Formula, System, Functional, Remark, Result
bare Mo(110), "surface Mo atom (bonded to 10 Mo, and to O of the adsorbate; level with the adsorbate-free surface's top heavy atom) beside intact adsorbed 2,2,6,6-tetramethyl-3,5-heptanedione (enol), coverage 0.65 per nm²", r2SCAN ΔSCF on r2SCAN+rVV10 geometries, "its lab check passed, but had no case like this", "BE(Mo 3d5/2) relative to the Fermi edge with single-line experimental calibration 227.77 eV; Mo 3d5/2 relative binding energy (substrate line set to zero) -0.12 eV; initial-state term of ΔE_B(Mo 3d5/2) relative to the substrate line -0.01 eV; Mo 3d5/2 XPS shift due to final-state effects, measured from the substrate's own peak -0.11 eV"
(2×2)-O_fcc/Ir(111) at θ_O = 0.25, "Mo atom (in Cl3MoO; bonded to O and 3 Cl, and to O of the surface) of reacted MoOCl4 (split into Cl3MoO (on Ir and O) and Cl (on Ir)), coverage 0.98 per nm²", RPBE ΔSCF on r2SCAN+rVV10 geometries, "its lab check passed, but had no case like this; its calibration, in a metal, may not carry over; other products may be lower; less sure for a transition metal in a compound", BE(Mo 3d5/2) relative to the Fermi edge with single-line experimental calibration 229.78 eV
non-crystalline InGaZnO4 carrying 6.9 OH per nm² of surface, "Mo atom (in F4Mo; bonded to 4 F, and to 2 O of the surface) of the adsorbed product of the step O-H* + O-MoF5* → (O)2MoF4* + HF (earlier: MoF6 binds at O-H and loses F as HF), coverage 0.86 per nm²", PBEsol ΔSCF on r2SCAN+rVV10 geometries, "its lab check passed, but had no case like this; one small patch, and a learned potential made the glass; the surface is metastable, as it has a lower form; its calibration, in a metal, may not carry over; the product may have lower forms; less sure, as electrons probably drifted into a level that the hole pulls down; functionals disagree widely; less sure for a transition metal in a compound", "Mo 3d5/2 core-level binding energy (CLBE, from the surface's pre-adsorption vacuum level, aligned to one measured peak) 237.90 eV"
Mo(110)/a-Al2O3/Mo(110) stack with 6.2 extra O atoms per nm², Mo atom (bonded to 2 O at 2.02 to 2.19 Å and 7 Mo at 2.55 to 3.16 Å; bonded to the added O; in the electrode's outer plane) at interstitial O (1.1 Å outside the electrode's outer plane) in a stack, LAK ΔSCF on r2SCAN geometries, "atoms' shifts narrowly missed their lab check; one small model of the interface; the stack has a lower, rebuilt form", "Mo 3d5/2 XPS peak position in binding energy (E_F = 0, calibrated to one measured peak) 228.38 eV; ΔBE of Mo 3d (reference: mean line inside the electrode, defect absent) 0.27 eV"
uncovered (111) face of nickel, "Mo atom (in ClMoO2; bonded to 2 O and Cl, and to Ni of the surface) of the adsorbed product of the step MoO2Cl2 → MoO2Cl* + Cl*, coverage 1.20 per nm²", r2SCAN ΔSCF on r2SCAN+rVV10 geometries, "its lab check passed, but had no case like this; its calibration, in a metal, may not carry over; the product may have lower forms; less sure for a transition metal in a compound", BE(Mo 3d5/2) relative to the Fermi edge with single-line experimental calibration 229.51 eV
Mo(110)/a-SiO2/Mo(110) stack with 1.8 extra O atoms per nm², "Mo atom (bonded to 1 N at 2.14 Å, 8 Mo at 2.58 to 3.19 Å and 1 Si at 2.58 Å; bonded to the added N; in the electrode's outer plane) at N on O's site (1.5 Å outside the electrode's outer plane) in a stack", LAK ΔSCF on r2SCAN geometries, "atoms' shifts narrowly missed their lab check; one small model of the interface; the stack has a lower, rebuilt form", "Mo 3d5/2 XPS peak position in binding energy (E_F = 0, calibrated to one measured peak) 227.89 eV; ΔBE of Mo 3d (reference: mean line inside the electrode, defect absent) -0.23 eV"
TiN(100) (clean surface), "Mo atom (bonded to O and 4 Cl, and to N of the surface) of intact adsorbed MoOCl4, coverage 0.86 per nm²", RPBE ΔSCF on r2SCAN+rVV10 geometries, "its lab check passed, but had no case like this; partly dissociated, with a bond stretched by over 18%; may be in another magnetic state; its calibration, in a metal, may not carry over; less sure for a transition metal in a compound", BE(Mo 3d5/2) relative to the Fermi edge with single-line experimental calibration 228.56 eV